Computed values

compound	system	functional	remark	result
the gas-phase dissociation TiF(OH) → TiF + OH	-	PBE0-D3(BJ)//ωB97X-D3(BJ)	not checked against measurements	bond dissociation energy at 0 K 5.07 eV
O₃ on the pristine trigonal α-quartz SiO₂ (0001) surface closed by siloxane bridges	coverage 0.70 per nm², intact	r2SCAN+rVV10	not checked against measurements	adsorption energy (negative if bound) -0.24 eV
aqueous conversion of [Ni(CO3)(H2O)4] (distorted octahedral, triplet, ligand bound by 2 O) to [Ni(CO3)(H2O)5] (octahedral, triplet, ligand bound by 1 O)	balanced by liquid water; ligand, in any protonation state: carbonate	ωB97M-V/SMD//B3LYP-D4 with no outer waters	not checked against measurements	standard ΔG at 25 °C 12.1 kJ/mol
Pd on W's site in amorphous WN	mean over sites	RPBE on r2SCAN geometries	not checked against measurements; a learned potential made the glass	E_sub (vs. bulk Pd and bulk W) 0.93 eV